Calculated properties

Task: estimate the PBEsol result for interstitial S at the asymmetric 52.2° grain boundary (3 -4 0)/(2 -11 10) (Σ75) in fcc Cu (site ranked 57 of 62 from the most stable by a learned potential, 1.04 solute atoms per nm²) (remark: not checked against measurements; it moved off that site as it relaxed; may depend on the cell's size).
Answer: segregation energy E_seg, referenced to the lowest-energy site in bulk Cu (negative means segregation is favorable) -0.81 eV